Q: What does HISS give for extra H atom at an interstitial site near the amorphous Hf₀.₅Zr₀.₅O₂/amorphous SiO₂ interface (distance to interface 1 = 0.1 Å, in a-Hf₀.₅Zr₀.₅O₂, CN(O) = 1 at q = +1, CN(Hf) = 1 at q = -1) (remark: one site in one model; shallow levels aren't counted; includes a wider rearrangement of the stack; its depth differs with its charge)?
A: The stable defect charge at EF − EV = 0, with EV that of a-Hf₀.₅Zr₀.₅O₂ is 1 e and the equilibrium charge state at EF = EC in a-Hf₀.₅Zr₀.₅O₂ is -1 e.